Simulation summary

Calculations on ordered Mg0.5Hg0.5Cu4P2 [C2/m] with PBEsol yield an average distance from Mg to its 14 nearest neighbors of 3.108 Å and an average distance from Hg to its 14 nearest neighbors of 3.120 Å.